Calculated properties

Compound & System & Theory & Remark & Result \\
\hline
porous organosilicate glass (SiCOH) with two methyl groups to three Si (modelled as Si27C18O45H54) & one CH4 molecule, at one cell's bottleneck, centred 2.71 Å from the nearest atom of the undisturbed glass, closest contact H to H 2.41 Å, at the transition state & r2SCAN+rVV10 & the glass is a bond-switching model; the gas only turns or shifts at the saddle; one of the path's saddles is unconfirmed, so the barrier may be too low; a lower path may be missing & sum of the net Bader charges of the molecule's atoms 0.00 e; longest intramolecular bond length 1.092 Å; largest shift in position of a host atom 0.25 Å; distortion energy of the glass matrix 0.00 eV \\
amorphous-phase SiO$_2$ & one CO molecule, at one cell's bottleneck, in a ring of 7 Si and 7 O atoms, centred 2.09 Å from the nearest atom of the undisturbed glass, closest contact C to O 2.57 Å, at the transition state & r2SCAN+rVV10 & a learned potential made the glass & sum of the net Bader charges of the molecule's atoms -0.02 e; bond length of the molecule 1.140 Å; largest shift in position of a host atom 0.58 Å; distortion energy of the glass matrix 0.36 eV \\